* Al1 Co3 Fe2 [No. 65]: r2SCAN Fe local moment 3.02 μB, Al local moment -0.09 μB
* MgIBr [C2/m]: r2SCAN+rVV10 shifted to the HSE06 gap photon energy at which the direct absorption coefficient reaches 1 μm⁻¹ 4.91 eV, calculated absorption onset relative to the band gap 0.21 eV, photon energy at which the direct absorption coefficient reaches 10 μm⁻¹ 5.57 eV, absorption coefficient at 589 nm from direct transitions 0.00 per μm, theoretical maximum power conversion efficiency of a 0.5 μm thick solar cell from direct absorption 0.0 %
* Ni6 Sb1 Zn1 [No. 187]: r2SCAN E<sub>form</sub> -0.10 eV atom⁻¹
* Bi1 La4 Se2 Te1 [No. 10]: r2SCAN+rVV10 N(E<sub>F</sub>) including spin-orbit coupling 0.48 per eV per atom
* Cu1 La1 Sr1 [No. 51]: r2SCAN volume 35.7 A^3/atom
* O6 Sb1 Sc1 Ta1 [No. 102]: r2SCAN volume 12.2 A^3/atom
* Ba2OClF [P3m1]: r2SCAN+rVV10 E<sub>form</sub> -3.34 eV atom⁻¹
* Ni1 Pt1 Si2 [No. 11]: r2SCAN mean Bader basin volume V<sub>Bader</sub> of Ni 11.9 Å3, mean Bader basin volume V<sub>Bader</sub> of Pt 19.8 Å3, mean Bader basin volume V<sub>Bader</sub> of Si 11.2 Å3
* Mg5TiZn6 [Cmmm]: r2SCAN hyperbolic bandwidth 0.00 eV, mean imaginary part of the interband dielectric function from 800 to 2500 nm 58
* Ag3 Au1 Ga4 La2 [No. 115]: r2SCAN Im ε<sub>inter</sub> at ħω = 3 eV 8.6, Im ε<sub>inter</sub> at ħω = 5 eV 7.8
* Na5ErMo4O16 [I41/a]: r2SCAN principal EFG component V<sub>zz</sub> at the Mo site -7.31 ×10²¹ V/m², asymmetry parameter η of the Mo EFG tensor 0.16, magnitude of C<sub>Q</sub>(Mo) 3.89 MHz, highest Mo NQR frequency 1.16 MHz
* Ac2 Ni1 O6 Rh1 [No. 14]: r2SCAN+U magnetic moment per atom 0.00 Bohr magnetons per atom
* Ag3 F7 Po1 [No. 8]: r2SCAN calculated minimum direct band gap with spin-orbit coupling 2.40 eV
* La6 P3 S1 Se2 [No. 12]: r2SCAN+rVV10 occupation n_5d per La atom 2.0, occupation n_4f per La atom 0.2, DOS-weighted average of E − E<sub>F</sub> over occupied La 4f states -2.44 eV, occupation n_3p per P atom 3.8, DOS-weighted average of E − E<sub>F</sub> over occupied P 3p states -2.60 eV, occupation n_4p per Se atom 4.5
* Mn2 O11 Si4 [No. 2]: r2SCAN+U shifted to the HSE06 gap long-wavelength limit of the optical refractive index n<sub>∞</sub> 1.75, electronic part of the relative permittivity (ε<sub>el</sub>) 3.05, index of refraction n for 589 nm light 1.78, static electronic birefringence 0.196, optical anisotropy Δn (589 nm) 0.224, Abbe value 30
* Ce8 Co1 S17 [No. 12]: r2SCAN principal EFG component V<sub>zz</sub> at the Co site -2.35 ×10²¹ V/m², asymmetry parameter η of the Co EFG tensor 0.15, magnitude of C<sub>Q</sub>(Co) 23.8 MHz, highest Co NQR frequency 5.10 MHz